DFT results

With r2SCAN+rVV10, we obtain for a polar o-phase (Pca21) HfO2 (111) film with 6 layers of metal ions and vacuum on both sides (polar axis c, 1 OH⁻ on the positive face and 1 H⁺ on the negative face, with 2 Y for Hf and 1 O vacancy per 45 Å² cell, dopants in the outermost cation layer at the negative face) (remark: this method missed its lab check; includes a lasting rearrangement of the host) an Y segregation energy relative to the slab centre (negative if favourable) of -0.899 eV per Y. With LDA on r2SCAN+rVV10 geometries, we obtain for a freestanding ZrO2 membrane with (101) faces and 6 cation layers, derived from the tetragonal P42/nmc polymorph (orientation indexed to a 3.6 × 3.6 × 5.2 Å cell, clean slab, 1 substitutional Y at Zr sites with 1 interstitial H in each 45 Å² lateral cell, dopants in cation layer 1 from the surface) (remark: the same calculation in r2SCAN+rVV10 missed its lab check; the doped film is only metastable with the dopants in the middle) an Y segregation energy relative to the slab centre (negative if favourable) of -2.015 eV per Y.